First-principles data

SnCSi14 (P-42m), neutral missing silicon atom (site 3 of 5), supercell of 32 atoms by DFT-PBEsol -> average outward breathing displacement of the defect's nearest neighbours -0.352 Å, displacement d_max of the most displaced host atom 0.628 Å
CdZnO2 (P4/mmm), neutral zinc-on-cadmium antisite, supercell of 32 atoms by DFT-PBEsol -> average outward breathing displacement of the defect's nearest neighbours -0.110 Å, displacement d_max of the most displaced host atom 0.116 Å
rhombohedral Al4C3 (R-3m), neutral missing carbon atom (5-fold site), supercell of 28 atoms by DFT-PBE -> average outward breathing displacement of the defect's nearest neighbours -0.009 Å, displacement d_max of the most displaced host atom 0.242 Å
Au5CuSn6 (R-3), neutral missing gold atom (site 3 of 3), supercell of 24 atoms by DFT-r2SCAN -> average outward breathing displacement of the defect's nearest neighbours -0.097 Å, displacement d_max of the most displaced host atom 0.181 Å
wurtzite CdTe (P63mc), neutral missing cadmium atom, supercell of 36 atoms by DFT-PBE -> average outward breathing displacement of the defect's nearest neighbours -0.199 Å, displacement d_max of the most displaced host atom 0.241 Å
AlTaCSi (R3m), neutral missing silicon atom, supercell of 28 atoms by DFT-r2SCAN -> average outward breathing displacement of the defect's nearest neighbours -0.033 Å, displacement d_max of the most displaced host atom 0.217 Å
TaMoSe2Te2 (P-6m2), neutral molybdenum-on-tellurium antisite, supercell of 24 atoms by rev-vdW-DF2 -> average outward breathing displacement of the defect's nearest neighbours -0.191 Å, displacement d_max of the most displaced host atom 0.207 Å
YSc4N5 (R-3m), neutral N vacancy (site 3 of 3), 30-atom cell by DFT-PBEsol -> average outward breathing displacement of the defect's nearest neighbours 0.112 Å, displacement d_max of the most displaced host atom 0.112 Å